gaseous NHBr2, name: dibromoamine by PBE0-D3(BJ)//ωB97X-D3(BJ) (remark: not checked against measurements) => AIE 9.00 eV, electron affinity at the fixed neutral geometry 0.75 eV, adiabatic EA (anion relaxes to weakly associated fragments) 2.32 eV, anion VDE (anion is a weakly bound complex of fragments) 3.87 eV
amorphous Si3N4 surface with 4.3 NH2 nm⁻² and 4.3 NH nm⁻², Mo(CO)6 adsorbed on a full inhibitor layer of butanal (bound by butanal → C4H8O*; 0.9 per nm²), 1.16 nm² cell by transition-state theory on HSE06-D3(BJ)//r2SCAN+rVV10 (remark: not checked against measurements; one patch of a glass that a learned potential made; the slab has a lower form; with estimated vibrations) => Arrhenius Ea for molecular desorption at 250 °C 0.58 eV, log10 of the molecular desorption rate constant in s⁻¹ at 150 °C 9.5, log10 of the molecular desorption rate constant in s⁻¹ at 250 °C 10.8, log10 of the molecular desorption rate constant in s⁻¹ at 350 °C 11.7
amorphous gallium-zinc oxide (1:2 Ga:Zn), H atom (neighbours Zn at 1.61 Å (which has 3 O), Zn at 1.68 Å (3 O); nearest O at 2.61 and 2.89 Å) at an O vacancy holding one H (charge 0; as H on metal; the missing O was bonded to 1 Ga and 3 Zn; nearest metals Ga at 2.0 Å, Zn at 2.0 Å, Zn at 2.3 Å, Zn at 2.6 Å and Ga at 3.5 Å) by r²SCAN (remark: a learned potential made the glass; this form is never the stable one in HSE06) => Ns↑ − Ns↓ in the atom's PAW sphere 0.006 electrons
hydroxylated (101) surface of α-cristobalite SiO2 with 4.9 single silanol groups nm⁻², etch step (*O)3Si(CH3) + F(g) → (*O)3Si(CH2•) + HF(g) (F• taking H), 1.63 nm² cell by RPBE//r2SCAN+rVV10 (remark: r2SCAN+rVV10 missed its lab check on barriers; no saddle was found; semilocal DFT tends to lower or remove radicals' barriers) => maximum energy climb along the path through desorption, from any state to a later one 0.30 eV
formation of Co(acac)* and acac* from Co(acac)2* on Co(0001), acac: acetylacetonate by harmonic transition-state theory on RPBE//rev-vdW-DF2 (remark: it probably has a faster way to split; only an estimate, as no saddle converged) => lg(k_rev/s⁻¹) at 300 °C, site-normalised, unit coverages -1.1, log₁₀ of the surface reaction probability per collision from the gas phase at 300 °C -31.7
gas-phase dissociation MoMe3 → MoMe2 + CH3 by r2SCAN-D4//ωB97X-D3(BJ) (remark: not checked against measurements) => bond dissociation energy at 0 K 2.38 eV
gas-phase reaction Ti(MeCp)(OtBu)3 → Ti(MeCp)(OH)(OtBu)2 + Me2C=CH2 by transition-state theory on ωB97M(2)//PBE0-D3(BJ) (remark: not checked against measurements) => base-10 logarithm of the high-pressure limiting rate constant (in s⁻¹) at 200 °C -11.7, base-10 logarithm of the high-pressure limiting rate constant (in s⁻¹) at 300 °C -7.2, base-10 logarithm of the high-pressure limiting rate constant (in s⁻¹) at 400 °C -4.1
clean W(110) surface, reaction Ru(chd)(CO)3 → C9H7O3Ru* + H* (by C-H scission; Ru(chd)(CO)3 = tricarbonyl(1,3-cyclohexadiene)ruthenium), 1.13 nm² cell, gas at 10 Pa by transition-state theory on optB88-vdW//r2SCAN+rVV10 (remark: r2SCAN+rVV10 missed its lab check on sticking probabilities; assumes that the H is carried off; with estimated vibrations) => base-10 logarithm of the per-site net rate in s⁻¹ at 150 °C, assuming no competing reactions -5.1, base-10 logarithm of the per-site net rate in s⁻¹ at 250 °C, assuming no competing reactions -1.6, base-10 logarithm of the per-site net rate in s⁻¹ at 350 °C, assuming no competing reactions 0.7, base-10 logarithm of the per-site net rate in s⁻¹ at 450 °C, assuming no competing reactions 2.5
substitutional nitrogen impurity (N_O) in an amorphous oxide of In and Ga in the atomic ratio 2:1, at an O site originally bonded to Ga at 1.83 Å, In at 2.03 Å, In at 2.11 Å, Fermi level at the conduction band minimum, against ½N2 and ½O2 by DD-PBE0 (remark: a learned potential made the glass; not checked against measurements, and a related check on crystals missed; one site in one model) => energy required to form the defect in charge state +1 5.63 eV, energy required to form the defect in charge state -1 4.04 eV
*IrH(CO)3 + *H → *Ir(CO)3 + *H2 on Ir(111) by optB88-vdW//rev-vdW-DF2 (remark: the same calculation in rev-vdW-DF2 missed its lab check; a lower path, on which other bonds change too, may exist) => activation barrier with respect to the separately adsorbed reactants 0.90 eV
amorphous indium gallium zinc oxide with an atomic ratio of In:Ga:Zn = 2:2:1, In atom (neighbours O at 2.10, 2.12, 2.13 and 2.19 Å; H at 1.81 Å; nearest metal Zn at 3.11 Å; 1.81 Å from the defect) at interstitial H (charge -1; as H on metal; nearest metals In at 1.8 Å, Ga at 1.9 Å, Zn at 3.3 Å, In at 3.4 Å and In at 3.4 Å) by r2SCAN ΔSCF (remark: not checked against measurements; a learned potential made the glass; usually not the lowest form at this charge; includes a lasting rearrangement of the glass; without the cell's charged background, about 0.2 eV higher per unit of positive charge) => ΔBE(In 3d) relative to the In mean in the defect-free film -0.14 eV
freestanding (100) film of orthorhombic TiO2 (brookite, space group Pbca) with a thickness of 6 cation layers, indexed on a 9.2 × 5.4 × 5.1 Å cell, with 1 × (O added as a peroxide) on each face per 28 Å² cell by one-shot HSE06 on r2SCAN+rVV10 orbitals and geometries (remark: not checked against measurements) => surface energy γ (mean of both faces, relative to the crystal and free O2 at 0 K) 1.36 J/m2, oxygen adsorption energy E_ads per adatom in the peroxo configuration, with respect to the clean film and O2 (exothermic if negative) 0.673 eV, ionisation potential shift relative to the clean slab (measured from the bulk valence band maximum, averaged over the two faces) 0.09 eV